{"compound": "surface reaction SiBrI3(ads) → SiI3(ads) + Br(ads) on C49-TiSi2(021) with Si termination (lattice parameters a < c < b)", "method": "RPBE//rev-vdW-DF2", "remark": "not checked against measurements; the surface itself rearranges; an adsorbate has partly split", "reaction energy (each species adsorbed separately) [eV]": -0.79}
{"compound": "Nb_2/MgO(100) (clean surface)", "system": "without surface reaction", "method": "r2SCAN+rVV10", "remark": "this method missed its lab check; the heaped form may be barely stable, or a saddle", "energy of the heaped or upright form less the flat-lying form [eV]": 1.58}
{"compound": "reactant complex (RC) of the protolysis ScBr3(g) + H2O2(g) → Sc(OOH)Br2(g) + HBr(g)", "system": "singlet spin state", "method": "ωB97X-D3(BJ)", "H-Br distance (bond that the reaction forms) [Å]": 2.44, "H-Br Mayer bond order (bond that the reaction forms)": 0.09}
{"compound": "In-Ga-O in the amorphous phase (In:Ga at. ratio 1:2)", "system": "Ga atom (bonded to 4 O; to 5 O without the defect; 3.98 Å from the defect) at an O vacancy (charge 0; the missing O was bonded to 1 In and 2 Ga; nearest metals Ga at 1.7 Å, In at 1.8 Å, Ga at 2.4 Å, Ga at 3.4 Å and Ga at 3.4 Å)", "method": "r²SCAN", "remark": "such values missed their lab check; a learned potential made the glass; it may ionize in a larger cell", "quadrupole coupling C_Q of ⁷¹Ga [MHz]": -25.9, "field-gradient asymmetry η": 0.26}
{"compound": "reaction Ni(CH3CH(CH2)CH3)Cl* → NiCl* + CH3CH(CH2)CH3* on Al-terminated Ni2Al3(10-11)", "method": "rev-vdW-DF2", "remark": "this method missed its lab check", "activation barrier from the adsorbed reactant [eV]": 0.22}
{"compound": "SiF4 on unpassivated, bare Ti(0001)", "system": "molecular adsorption, coverage 0.84 nm⁻²", "method": "r2SCAN+rVV10", "remark": "the slab's magnetism is unchecked; the slab's magnetism is probably much exaggerated; at best metastable, as a reacted form is lower in r2SCAN+rVV10; some Bader basins are ill defined", "net Bader charge on the adsorbate [e]": -1.42}
{"compound": "RhF6/RhSi(011) (MnP-type, b < a < c setting, Si-terminated) with 7.6 I/nm² preadsorbed", "system": "in-plane cell area 1.58 nm²", "method": "rev-vdW-DF2", "remark": "the layer rearranges into a higher form than its reference, and a lower one may exist", "shortest bond from adsorbate F to surface Si [Å]": 1.68, "shortest bond from adsorbate F to surface Rh [Å]": 2.28, "longest Rh-F bond length within the adsorbate [Å]": 2.22}
{"compound": "clean Ge(100)-p(2×2) surface with asymmetric dimers", "system": "C atom (bonded to 3 H and N; one of 6 alike) of intact adsorbed SiH(NMe2)3, adsorption density 0.78 nm⁻²", "method": "r2SCAN ΔSCF on r2SCAN+rVV10 geometries", "remark": "its lab check passed, but had no case like this", "core-level C 1s binding energy (from the vacuum level of the adsorbate-free surface, calibrated to one measured line) [eV]": 292.15}
{"compound": "otherwise uncovered AlN(10-10)", "system": "reaction In(CH3)2* + H* → InCH3* + CH4(g) (elimination from an adsorbed fragment; the group's CH3 leaves with the other site's H) at two bonded surface atoms (Al-H and N-In(CH3)2), in-plane supercell area of 1.23 nm²", "method": "HSE06-D3(BJ)//r2SCAN+rVV10", "remark": "not checked against measurements; other bonds change too; the surface rearranged as it relaxed", "reaction energy (to the separated products) [eV]": -0.35, "reaction energy (to the adsorbed products, before desorption) [eV]": -0.79, "desorption energy of the gaseous product [eV]": 0.44}
{"compound": "amorphous In-Zn oxide (In:Zn = 5:1)", "system": "nearest metal to an H on metal at an O vacancy holding one H (charge +1)", "method": "LAK on r2SCAN geometries", "remark": "such values missed their lab check; a learned potential made the glass; some sites include a lasting rearrangement of the glass", "size of the quadrupole coupling C_Q of ⁶⁷Zn (mean over 7 sites where that is Zn) [MHz]": 16.4, "size of the quadrupole coupling C_Q of ⁶⁷Zn (lowest of 7 sites where that is Zn) [MHz]": 12.8, "size of the quadrupole coupling C_Q of ⁶⁷Zn (highest of 7 sites where that is Zn) [MHz]": 21.0, "scatter (1σ) of the size of the quadrupole coupling C_Q of ⁶⁷Zn (over 7 sites where that is Zn) [MHz]": 3.7}
{"compound": "H2O/RuAl(110) with mixed Al/Ru termination", "method": "rev-vdW-DF2", "remark": "this method missed its lab check on binding energies", "harmonic free energy of adsorption at 10 Pa (200 °C) [eV]": 0.52, "harmonic free energy of adsorption at 10 Pa (300 °C) [eV]": 0.72, "harmonic free energy of adsorption at 10 Pa (400 °C) [eV]": 0.92}
{"compound": "In-Ga-O in the amorphous phase (In:Ga at. ratio 1:1)", "system": "O atom (bonded to 1 In and 2 Ga; 3.22 Å from the defect) at an O vacancy with one H 2.1 Å away (charge -1; as H on metal; the missing O was bonded to 3 Ga; the metals nearest to the vacant site are Ga at 1.7 Å, In at 1.7 Å, Ga at 2.7 Å, Ga at 3.3 Å and Ga at 3.4 Å)", "method": "HSE06 on r2SCAN geometries", "remark": "such values missed their lab check; a learned potential made the glass; metals trap two of the electrons, and in HSE06 such forms are almost never as stable as charge +1; includes a lasting rearrangement of the glass", "quadrupole coupling C_Q of ¹⁷O [MHz]": 5.88}